First-principles data

Calculations on a Si dangling bond (backed by two C and one N) near the interface of nitrided SiO2 on 4H-SiC(11-20) (0.7 Å into the 4H-SiC from interface 2) with HSE06 (remark: one site in one model; shallow levels aren't counted) yield a stable charge state at the VBM of 4H-SiC of 1 e and a thermodynamically stable charge state with the Fermi level at the 4H-SiC CBM of -1 e.